anion-doped polar o-HfO2 with 3.12% of the anion sites occupied by N and 1.56% of the O sites vacant as charge compensation, (001) orientation, 0% equibiaxial strain, Hf32O61N2 simulation cell, homogeneous switching through the tetragonal (T) phase by DFT-PBEsol (remark: not checked against measurements) -> polarization switching barrier 71.0 meV per formula unit, total energy change on polarization reversal with the dopant configuration frozen 13.4 meV per formula unit, c-axis spontaneous polarization, half the polarization change on switching 50.5 μC/cm2
amorphous Si2N2O with surface concentrations [NH2] = 1.7 nm⁻², [OH] = 3.4 nm⁻² and [NH] = 3.4 nm⁻², etch step (*N)(*O)2Si(NH2) + H2O(g) → (*N)(*O)Si(NH2)(OH) + *OH (H2O breaking the Si-O back bond), Si site with initial bond lengths Si-O 1.63, 1.64 Å and Si-N 1.71, 1.72 Å, breaking the 1.63 Å bond, 1.18 nm² cell by r²SCAN+rVV10 (remark: one patch of a glass that a learned potential made; one site of one small amorphous model; the surface is metastable, as it has a lower form) -> ΔZPE‡ (relative to the adsorbed state) -0.08 eV, ZPE correction to the transition-state energy relative to the separated reactants 0.04 eV, ZPE correction to E_ads (before reaction) 0.12 eV